We ran PBE+D2 on a free-standing 2D crystal of bulk Janus 3R-MoSSe (2L) (remark: doubtful) and found that its E_vac − E_VBM is 5.78 eV.